Calculations on substitutional W on the Ti site (site 3 of 3) in Ti5Pd (Cmmm, no. 65) (doped with 10% tungsten) with TM yield an electronic DOS in a window of about ±0.4 eV centered on the Fermi energy of 1.248 states/eV per atom.
Calculations on neutral Cu on the Al site (next to 6 Al, 3 Cu and 3 Ni) in NiCuAl3 (P3m1, no. 156) (30 atoms per supercell) with SCAN+rVV10 yield an electronic DOS in a window of about ±0.4 eV centered on the Fermi energy of 0.213 states/eV per atom.
With HSE06, we obtain for As substituting for Sn in SnTe3 (P4/mmm) (1 in 8) an electronic DOS in a window of about ±0.4 eV centered on the Fermi energy of 0.388 states/eV per atom.
With rVV10, we obtain for a neutral vacant In site (9-fold site) in La3NiIn5 (P31m, no. 157) (27 atoms per supercell) an electronic DOS in a window of about ±0.4 eV centered on the Fermi energy of 0.644 states/eV per atom.
Calculations on Ca substituting for Mg (next to 10 Mg and 2 Ni) in Mg5Ni (P-62m) (1 in 30) with SOGGA yield an electronic DOS in a window of about ±0.4 eV centered on the Fermi energy of 0.447 states/eV per atom.
With r2SCAN, we obtain for substitutional Li on the Au site (site 2 of 3) in La2Au4AgGa3 (C222, no. 21) (substituted fraction x = 1/12) an electronic DOS in a window of about ±0.4 eV centered on the Fermi energy of 0.550 states/eV per atom.
Calculations on Zr5Sc3Pb8 (Cm, no. 8) with SCAN yield an electronic DOS in a window of about ±0.4 eV centered on the Fermi energy of 0.476 states/eV per atom.
With r2SCAN+rVV10, we obtain for substitutional Mn on the Co site (next to 4 Co and 8 Ni) in WCo3Ni4 (I4/mmm, no. 139) (substituted fraction x = 1/12) an electronic DOS in a window of about ±0.4 eV centered on the Fermi energy of 0.784 states/eV per atom, a spin polarization P close to the Fermi level of -38.27 %, a total spin magnetic moment of the cell of 28.25 μB and a maximum atom-resolved spin moment of 3.750 μB.